We ran DFT-r2SCAN on trigonal Zr2PdZn6 (#164) and found that its cell volume per atom is 16.0 A^3/atom. When tetragonal WCrPt14 (#123) is calculated with DFT-r2SCAN, the cell volume per atom is 15.2 A^3/atom. We ran DFT-r2SCAN on rhombohedral TlCu(BF4)2 (#148) and found that its cell volume per atom is 13.5 A^3/atom. When Y4RuSb (C2/c) is calculated with DFT-r2SCAN, the cell volume per atom is 27.9 A^3/atom.